First-principles data

Q: What does r2SCAN+rVV10 give for the ligand transfer F* + SiHCl(CH3)2 → H* + SiFCl(CH3)2, which hands H to a top Al atom (originally bonded to 5 F) on α-AlF3(01-12) at its fivefold site (1.92 nm² cell)?
A: The atomic charge of the reacting Al atom at the transition state from Bader analysis is 2.58 e, the atomic charge of the reacting F atom at the transition state from Bader analysis is -0.92 e, the atomic charge of the reacting Si atom at the transition state from Bader analysis is 2.96 e and the atomic charge of the reacting H atom at the transition state from Bader analysis is -0.70 e.

Task: estimate the DD-r2SCAN result for Si on C's site next to a vacancy of C in C in Fd-3m (net spin 1 μB at charge -1 and 0 μB at charge -2) (remark: such values missed their lab check).
Answer: vertical transition energy for radiative electron capture, initial charge state -1 3.14 eV, vertical photoionisation energy for electron release from charge state -2 3.31 eV, vertical emission energy for radiative capture of a hole by the defect in charge state -2 2.28 eV and Franck-Condon photoionization energy for hole release from charge -1 2.45 eV

Q: What does r2SCAN meta-GGA give for an O atom (bonded to 4 In at 2.11 to 2.31 Å) in amorphous In-Ga-Zn oxide (In:Ga:Zn = 4:1:1) (defect-free, quenched sample 6) (remark: such values missed their lab check; a learned potential made the glass)?
A: The electric quadrupole coupling constant C_Q of the O-17 nucleus is 2.22 MHz and the η_Q is 0.78.

Q: What does rev-vdW-DF2 give for (CH₃)₃CN-precovered Mo(110) (2.9 (CH₃)₃CN per nm²) with adsorbed CH₃CH(CH₃)OH (slab area 1.75 × 10⁻¹⁴ cm² per cell) (remark: this method missed its lab check on clean surfaces; the clean surface's cell may differ in width)?
A: The ΔΔE_ads vs. clean surface (positive = weaker binding) is 0.57 eV.

Q: What does ωB97M-V//ωB97X-D3(BJ) give for the gas-phase dissociative electron attachment e⁻ + NbCl4(NHtBu) → NbCl3(NHtBu)⁻ + Cl (remark: not checked against measurements)?
A: The thermochemical threshold at 0 K is 1.00 eV.

Task: estimate the HSE06 hybrid DFT result for the (F_O–V_O) defect complex in rhombohedral LAO (at the lowest point of the migration energy curve) (remark: rough, as the host's stress is far from linear; the pair may not be bound; a rival form or path lies close; not checked against measurements).
Answer: lowest principal value of the elastic dipole tensor for q = +3, E_F = E_VBM (positive = expansive) 0.1 eV, second-largest principal value of the elastic dipole tensor P_ij at q = +3 with the Fermi level at the valence band edge (positive sign for expansion) 2.0 eV and P_1 in the +3 charge state for E_F = E_v (elastic dipole principal values ordered P_1 ≥ P_2 ≥ P_3, positive for dilatation of the crystal) 5.0 eV

Q: What does DD-PBE0 on HSE06 geometries give for the (Nb_Zr–Hᵢ) defect complex in baddeleyite (zirconium dioxide) (charge -1, spin 1/2, about C1 symmetry, nucleus: O with 3 Zr at 2.13 to 2.23 Å and 1 Nb at 2.24 Å, 2.24 Å from the atom with the most spin)?
A: The isotropic part of the ¹⁷O hyperfine tensor is 0.61 MHz, the electron–nuclear dipolar coupling constant T for ¹⁷O (A∥ = A_iso + 2T) is -3.08 MHz, the ¹⁷O C_Q is -1.20 MHz and the spin density integrated over the atom's Voronoi cell is 0.027 electrons.

Task: estimate the HSE06 + one-dimensional multiphonon theory result for the (Sc_Ga–Nᵢ) defect complex in wurtzite gallium(III) nitride in P6₃mc, No. 186 (M_tot = 1 μ_B at q = 0, M_tot = 0 μ_B at q = -1) (remark: such values missed their lab check badly, and real capture can be far faster).
Answer: direct multiphonon electron capture cross-section at 300 K, charge state 0 7.4e-15 cm², direct multiphonon electron capture cross-section at 150 K, charge state 0 1.2e-14 cm², direct multiphonon electron capture cross-section at 450 K, charge state 0 5.3e-15 cm², electron trapping coefficient at 300 K via direct multiphonon emission, trap charge state 0 prior to capture 1.9e-07 cm³/s and E_σ for electron capture near 300 K, initial charge state q = 0 -0.02 eV